Relaxed structures from a DFT study of the reaction H2O → OH* + H* (dissociative adsorption) on bare α-quartz SiO2(0001), closed by siloxane bridges

They can include metastable forms, forms that only their symmetry keeps from distorting, and reference structures, such as a clean host or a free molecule. Many lattices were held, and may come from another functional. Learned potentials proposed many of the starting structures, and made any amorphous part.

A slab (16 H, 78 O and 35 Si atoms), relaxed in r2SCAN+rVV10 with the first 56 atoms held:
129
Lattice="12.8783 0 0 -6.4392 11.153 0 0 0 25" pbc="T T F"
O 4.898 0.035 6
H 0.004 0.703 6.009
O 0.299 1.628 6
H 8.283 2.296 6.009
O 8.578 3.221 6
H 3.683 3.89 6.009
O 3.978 4.815 6
H -0.916 5.483 6.009
O -0.621 6.408 6
H 7.363 7.076 6.009
O 7.658 8.001 6
H 2.764 8.669 6.009
O 3.058 9.595 6
H -1.836 10.263 6.009
H 6.634 0.006 6.192
H 2.035 1.599 6.192
H 10.314 3.192 6.192
H 5.714 4.786 6.192
H 1.115 6.379 6.192
H -3.484 7.972 6.192
H 4.794 9.565 6.192
O 7.541 0.274 6.441
O 2.942 1.867 6.441
O -1.658 3.46 6.441
O 6.621 5.053 6.441
O 2.022 6.647 6.441
O -2.578 8.24 6.441
O 5.701 9.833 6.441
Si 4.106 0.968 7.098
Si -0.493 2.562 7.098
Si 7.786 4.155 7.098
Si 3.187 5.748 7.098
Si -1.413 7.341 7.098
Si 6.866 8.935 7.098
Si 2.267 10.528 7.098
O 9.677 0.513 7.697
O 5.077 2.107 7.697
O 0.478 3.7 7.697
O 8.757 5.293 7.697
O 4.157 6.887 7.697
O -0.442 8.48 7.697
O -5.042 10.073 7.697
O -0.869 1.538 8.291
O 7.41 3.131 8.291
O 2.81 4.724 8.291
O -1.789 6.317 8.291
O 6.49 7.911 8.291
O 1.891 9.504 8.291
O -2.709 11.097 8.291
Si 10.744 0.739 8.89
Si 6.144 2.333 8.89
Si 1.545 3.926 8.89
Si -3.054 5.519 8.89
Si 5.225 7.113 8.89
Si 0.625 8.706 8.89
Si -3.974 10.299 8.89
O 10.191 4.05 9.413
O 4.716 10.437 9.443
O 6.547 0.88 9.451
O 1.946 2.472 9.462
O 5.641 5.664 9.456
O 0.982 7.248 9.485
O -3.544 8.861 9.467
O 10.154 1.574 10.137
O 5.544 3.165 10.129
O 0.974 4.75 10.143
O -3.631 6.36 10.134
O 4.627 7.944 10.131
O 0.057 9.552 10.139
O -4.58 11.135 10.136
Si 1.884 1.479 10.722
Si 10.263 3.09 10.705
Si 5.569 4.666 10.714
Si 0.939 6.246 10.746
Si -3.615 7.857 10.723
Si 4.632 9.448 10.706
Si 0.049 11.053 10.723
H -0.47 2.944 11.355
O -1.283 3.443 11.519
O 7.736 0.288 11.678
O 0.564 1.656 11.683
O 3.121 1.811 11.699
O 4.265 4.792 11.671
O 6.836 4.977 11.668
O -0.348 6.259 11.733
O 2.2 6.618 11.688
O 7.95 7.988 11.666
O -2.358 8.179 11.691
O 3.326 9.57 11.659
O 5.889 9.794 11.664
O -1.258 11.151 11.682
O 9.082 3.314 11.784
Si 7.884 0.36 13.294
Si 0.509 1.476 13.327
Si 3.265 1.905 13.314
Si 4.241 4.627 13.294
Si 6.991 5.065 13.282
Si 2.336 6.698 13.304
Si 7.914 7.812 13.288
Si -2.231 8.265 13.31
Si 3.294 9.418 13.284
Si 6.03 9.883 13.277
Si -1.283 10.994 13.308
Si 8.972 3.058 13.382
Si -0.392 6.131 13.359
O -5.816 11.054 13.642
O 8.958 1.477 13.695
O 4.293 3.069 13.697
O 7.993 6.255 13.673
O 3.36 7.866 13.699
O -1.209 9.437 13.711
O 7.559 3.676 13.847
O 6.571 8.479 13.85
O 1.953 10.084 13.842
O 3.806 0.498 13.874
O 6.426 0.618 13.935
O 1.811 2.204 13.948
O -0.283 4.632 13.91
O 2.902 5.295 13.864
O 5.538 5.343 13.927
O -1.725 6.85 13.887
O 0.884 6.947 13.944
O -3.689 8.561 13.932
O 4.58 10.163 13.917
O -0.81 2.069 13.982
O 10.117 3.77 14.246
Si -1.22 3.513 14.606
O -1.078 3.538 16.211
H -0.208 3.652 16.6

A slab (16 H, 78 O and 35 Si atoms), relaxed in r2SCAN+rVV10 with the first 56 atoms held:
129
Lattice="12.8783 0 0 -6.4392 11.153 0 0 0 25" pbc="T T F"
O 4.898 0.035 6
H 0.004 0.703 6.009
O 0.299 1.628 6
H 8.283 2.296 6.009
O 8.578 3.221 6
H 3.683 3.89 6.009
O 3.978 4.815 6
H -0.916 5.483 6.009
O -0.621 6.408 6
H 7.363 7.076 6.009
O 7.658 8.001 6
H 2.764 8.669 6.009
O 3.058 9.595 6
H -1.836 10.263 6.009
H 6.634 0.006 6.192
H 2.035 1.599 6.192
H 10.314 3.192 6.192
H 5.714 4.786 6.192
H 1.115 6.379 6.192
H -3.484 7.972 6.192
H 4.794 9.565 6.192
O 7.541 0.274 6.441
O 2.942 1.867 6.441
O -1.658 3.46 6.441
O 6.621 5.053 6.441
O 2.022 6.647 6.441
O -2.578 8.24 6.441
O 5.701 9.833 6.441
Si 4.106 0.968 7.098
Si -0.493 2.562 7.098
Si 7.786 4.155 7.098
Si 3.187 5.748 7.098
Si -1.413 7.341 7.098
Si 6.866 8.935 7.098
Si 2.267 10.528 7.098
O 9.677 0.513 7.697
O 5.077 2.107 7.697
O 0.478 3.7 7.697
O 8.757 5.293 7.697
O 4.157 6.887 7.697
O -0.442 8.48 7.697
O -5.042 10.073 7.697
O -0.869 1.538 8.291
O 7.41 3.131 8.291
O 2.81 4.724 8.291
O -1.789 6.317 8.291
O 6.49 7.911 8.291
O 1.891 9.504 8.291
O -2.709 11.097 8.291
Si 10.744 0.739 8.89
Si 6.144 2.333 8.89
Si 1.545 3.926 8.89
Si -3.054 5.519 8.89
Si 5.225 7.113 8.89
Si 0.625 8.706 8.89
Si -3.974 10.299 8.89
O 10.191 4.051 9.413
O 4.717 10.437 9.443
O 6.547 0.88 9.45
O 1.942 2.47 9.462
O 5.642 5.664 9.456
O 0.979 7.248 9.487
O -3.543 8.86 9.466
O 10.156 1.575 10.138
O 5.542 3.165 10.128
O 0.977 4.751 10.144
O -3.631 6.361 10.134
O 4.626 7.945 10.13
O 0.058 9.553 10.14
O -4.579 11.134 10.137
Si 1.883 1.477 10.722
Si 10.271 3.091 10.705
Si 5.57 4.666 10.714
Si 0.938 6.245 10.747
Si -3.615 7.858 10.722
Si 4.632 9.448 10.707
Si 0.05 11.054 10.723
H -0.47 2.91 11.363
O -1.267 3.444 11.503
O 5.181 -0.001 11.682
O 7.736 0.292 11.678
O 0.562 1.645 11.684
O 3.119 1.814 11.699
O 4.266 4.795 11.671
O 6.838 4.973 11.667
O -0.349 6.255 11.735
O 2.199 6.62 11.689
O 7.95 7.989 11.664
O -2.358 8.18 11.691
O 3.325 9.571 11.658
O 5.887 9.793 11.665
O 9.094 3.316 11.788
Si 7.883 0.363 13.294
Si 0.509 1.468 13.33
Si 3.261 1.908 13.314
Si 4.242 4.629 13.294
Si 6.995 5.063 13.281
Si 2.336 6.7 13.304
Si 7.913 7.812 13.286
Si -2.233 8.27 13.309
Si 3.292 9.42 13.284
Si 6.028 9.879 13.278
Si -1.284 10.999 13.308
Si 8.981 3.058 13.385
Si -0.394 6.135 13.36
O -5.816 11.048 13.647
O 8.96 1.477 13.697
O 4.291 3.071 13.697
O 7.997 6.254 13.67
O 3.359 7.868 13.699
O -1.211 9.442 13.711
O 7.567 3.677 13.849
O 6.568 8.474 13.848
O 1.95 10.086 13.841
O 3.804 0.501 13.872
O 6.425 0.622 13.934
O 1.806 2.205 13.945
O -0.289 4.644 13.934
O 2.904 5.299 13.864
O 5.542 5.341 13.927
O -1.725 6.856 13.891
O 0.883 6.951 13.944
O -3.691 8.563 13.931
O 4.578 10.162 13.917
O -0.824 2.059 13.963
O 10.128 3.765 14.25
Si -1.206 3.498 14.607
O -0.969 3.425 16.2
H -0.557 4.167 16.646

A slab (16 H, 78 O and 35 Si atoms), relaxed in r2SCAN+rVV10 with the first 56 atoms held:
129
Lattice="12.8783 0 0 -6.4392 11.153 0 0 0 25" pbc="T T F"
O 4.898 0.035 6
H 0.004 0.703 6.009
O 0.299 1.628 6
H 8.283 2.296 6.009
O 8.578 3.221 6
H 3.683 3.89 6.009
O 3.978 4.815 6
H -0.916 5.483 6.009
O -0.621 6.408 6
H 7.363 7.076 6.009
O 7.658 8.001 6
H 2.764 8.669 6.009
O 3.058 9.595 6
H -1.836 10.263 6.009
H 6.634 0.006 6.192
H 2.035 1.599 6.192
H 10.314 3.192 6.192
H 5.714 4.786 6.192
H 1.115 6.379 6.192
H -3.484 7.972 6.192
H 4.794 9.565 6.192
O 7.541 0.274 6.441
O 2.942 1.867 6.441
O -1.658 3.46 6.441
O 6.621 5.053 6.441
O 2.022 6.647 6.441
O -2.578 8.24 6.441
O 5.701 9.833 6.441
Si 4.106 0.968 7.098
Si -0.493 2.562 7.098
Si 7.786 4.155 7.098
Si 3.187 5.748 7.098
Si -1.413 7.341 7.098
Si 6.866 8.935 7.098
Si 2.267 10.528 7.098
O 9.677 0.513 7.697
O 5.077 2.107 7.697
O 0.478 3.7 7.697
O 8.757 5.293 7.697
O 4.157 6.887 7.697
O -0.442 8.48 7.697
O -5.042 10.073 7.697
O -0.869 1.538 8.291
O 7.41 3.131 8.291
O 2.81 4.724 8.291
O -1.789 6.317 8.291
O 6.49 7.911 8.291
O 1.891 9.504 8.291
O -2.709 11.097 8.291
Si 10.744 0.739 8.89
Si 6.144 2.333 8.89
Si 1.545 3.926 8.89
Si -3.054 5.519 8.89
Si 5.225 7.113 8.89
Si 0.625 8.706 8.89
Si -3.974 10.299 8.89
O 10.193 4.05 9.412
O 4.718 10.438 9.443
O 6.547 0.88 9.45
O 1.943 2.471 9.462
O 5.641 5.664 9.454
O 0.978 7.248 9.487
O -3.544 8.861 9.468
O 10.153 1.574 10.137
O 5.545 3.165 10.129
O 0.974 4.75 10.143
O -3.631 6.36 10.134
O 4.629 7.945 10.131
O 0.058 9.553 10.139
O -4.582 11.135 10.135
Si 1.882 1.478 10.722
Si 10.264 3.089 10.702
Si 5.569 4.666 10.713
Si 0.938 6.245 10.749
Si -3.615 7.857 10.723
Si 4.633 9.449 10.707
Si 0.049 11.053 10.723
H -0.472 2.935 11.358
O -1.283 3.441 11.517
O 7.737 0.29 11.677
O 0.561 1.653 11.684
O 3.12 1.81 11.697
O 4.265 4.794 11.669
O 6.836 4.979 11.666
O -0.347 6.255 11.739
O 2.201 6.621 11.688
O 7.95 7.988 11.666
O -2.358 8.179 11.692
O 3.327 9.573 11.659
O 5.888 9.795 11.666
O -1.257 11.152 11.682
O 9.079 3.312 11.778
Si 7.882 0.36 13.293
Si 0.509 1.478 13.33
Si 3.264 1.907 13.312
Si 4.24 4.628 13.293
Si 6.989 5.066 13.28
Si 2.337 6.699 13.304
Si 7.914 7.813 13.288
Si -2.231 8.266 13.311
Si 3.294 9.418 13.284
Si 6.029 9.884 13.279
Si -1.285 10.995 13.308
Si 8.97 3.059 13.375
Si -0.39 6.135 13.366
O -5.821 11.057 13.649
O 8.955 1.478 13.699
O 4.295 3.07 13.692
O 7.992 6.255 13.674
O 3.363 7.866 13.697
O -1.21 9.439 13.71
O 7.558 3.676 13.844
O 1.954 10.086 13.842
O 3.805 0.5 13.873
O 6.426 0.618 13.935
O 1.81 2.207 13.943
O -0.283 4.639 13.922
O 2.902 5.296 13.861
O 5.537 5.344 13.926
O -1.725 6.852 13.891
O 0.886 6.956 13.943
O 6.571 8.48 13.851
O -3.689 8.562 13.932
O 4.578 10.164 13.92
O -0.817 2.068 13.98
O 10.116 3.767 14.241
Si -1.214 3.517 14.603
O -0.952 3.584 16.192
H -1.481 3.034 16.773
